DFT results

orthorhombic AsInNi2 (Pbcm, orthorhombic)
functional: r2SCAN
avg. Bader vol. (Ni): 12.7 Å3
avg. Bader vol. (In): 18.7 Å3
avg. Bader vol. (As): 17.4 Å3

rhombohedral CuSbSe2 (R3m, rhombohedral)
functional: r2SCAN+rVV10
avg. Bader vol. (Cu): 14.2 Å3
avg. Bader vol. (Sb): 22.7 Å3
avg. Bader vol. (Se): 28.2 Å3

tetragonal BiIn2Zn2 (P4/mbm, tetragonal)
functional: r2SCAN
avg. Bader vol. (Zn): 18.2 Å3
avg. Bader vol. (In): 24.7 Å3
avg. Bader vol. (Bi): 30.8 Å3

monoclinic CaHf4O12Sr3 (Pm, monoclinic)
functional: r2SCAN
avg. Bader vol. (Sr): 16.0 Å3
avg. Bader vol. (Ca): 12.4 Å3
avg. Bader vol. (Hf): 9.8 Å3
avg. Bader vol. (O): 14.1 Å3

monoclinic Nb2Ti6V (C2/m, monoclinic)
functional: r2SCAN
avg. Bader vol. (Ti): 14.9 Å3
avg. Bader vol. (Nb): 22.7 Å3
avg. Bader vol. (V): 20.8 Å3

rhombohedral AlGa2LaPd4 (R-3m, rhombohedral)
functional: r2SCAN
avg. Bader vol. (La): 22.5 Å3
avg. Bader vol. (Pd): 20.9 Å3
avg. Bader vol. (Ga): 14.7 Å3
avg. Bader vol. (Al): 6.1 Å3

BaSm2Ti3O10 (Cmcm)
functional: r2SCAN
avg. Bader vol. (Ba): 24.9 Å3
avg. Bader vol. (Sm): 14.8 Å3
avg. Bader vol. (Ti): 6.9 Å3
avg. Bader vol. (O): 13.2 Å3

Sr5W2N7 (P-1)
functional: r2SCAN
avg. Bader vol. (Sr): 18.4 Å3
avg. Bader vol. (W): 13.4 Å3
avg. Bader vol. (N): 19.2 Å3